Calculated properties

r2SCAN+rVV10 gives C6H8CdN10O4 (space group C2/c) a Cd 4d orbital occupancy per atom of 10, an occupied Cd 4d band center relative to the valence band maximum of -6.60 eV, a C 2p orbital occupancy per atom of 2.2, an occupied C 2p band center relative to the valence band maximum of -6.16 eV, an O 2p orbital occupancy per atom of 4.8 and an occupied O 2p band center relative to the valence band maximum of -3.23 eV.
r2SCAN predicts that Mg6Rh2Cu (space group P-3m1) has an interband part of Im ε(ω) at a photon energy of 0.5 eV of 84, an interband part of Im ε(ω) at a photon energy of 0.75 eV of 40, an interband part of Im ε(ω) at a photon energy of 1 eV of 23, an interband part of Im ε(ω) at a photon energy of 1.25 eV of 13, an interband part of Im ε(ω) at a photon energy of 1.5 eV of 11 and an interband part of Im ε(ω) at a photon energy of 2 eV of 12.
r2SCAN gives Ti3Ga2 (space group P4/mbm) an average volume per atom of 16.5 Å^3/atom.
r2SCAN predicts that CaMg3Ga2 (space group C2/m) has a reflectance at a wavelength of 450 nm of 63 %, a reflectance at a wavelength of 550 nm of 61 %, a reflectance at a wavelength of 633 nm of 63 % and a reflectance at a wavelength of 650 nm of 63 %.
r2SCAN+rVV10 predicts that TcC3O3Cl (space group I-43m) has a DOS effective mass md* of the conduction band of 5.7 m_e, a conduction-band effective DOS at room temperature of 3.4e+20 per cm³, an energy separation to the next conduction band of 0.00 eV, a mh* of 36 m_e, a m*_DOS,h of 28 m_e and a valence band effective density of states Nv at room temperature of 3.7e+21 per cm³.
r2SCAN gives CaRhGe3 (space group Cmmm) a C_abs/V of a small sphere in water (400–700 nm) of 19 μm²/μm³ and a C_abs/V of a small sphere in water (700–1350 nm) of 8.1 μm²/μm³.
When InCl (cubic, P213) is measured, the formation enthalpy is -186 kJ/mol. r2SCAN+rVV10 predicts that InCl (indium(I) chloride) (space group Cmcm) has an enthalpy of formation of -1.00 eV/atom.
r2SCAN+rVV10 gives Ba3Au2As4 (space group C2/m) a Fermi-level density of states of 0.089 per eV per atom.
r2SCAN+rVV10 predicts that RbAuBr3 (space group C2/m) has an electron band mass of 0.19 m_e.
r2SCAN+U gives KMn2O(HPO4)(PO4) (space group P21/m) a DOS effective mass md* of the conduction band of 1.3 m_e, a conduction-band effective DOS at room temperature of 3.8e+19 per cm³, a gap to the next-higher conduction band in the same spin channel of 0.29 eV, an energy of the opposite-spin conduction band minimum above the CBM of 2.43 eV, a mh* of 2.6 m_e and a m*_DOS,h of 3.3 m_e.
r2SCAN gives ScAgAuZn (space group F-43m) (remark: metallic, and in good metals electrons carry most of the heat) a ratio of bulk to shear moduli (K/G) of 4.68, a longitudinal sound velocity of 3.79 km s⁻¹, a S-wave velocity VS of 1.54 km s⁻¹, a Debye velocity of 1.75 km s⁻¹, a Debye temperature θD of 201 K and a κph,min of 0.57 W m⁻¹ K⁻¹.
r2SCAN gives K3Sc2InO6 (space group C2/m) a DOS effective mass md* of the conduction band of 0.51 m_e, a conduction-band effective DOS at room temperature of 9.1e+18 per cm³, an energy separation to the next conduction band of 1.05 eV, a mh* of 3.9 m_e, a m*_DOS,h of 7.8 m_e and a valence band effective density of states Nv at room temperature of 5.5e+20 per cm³.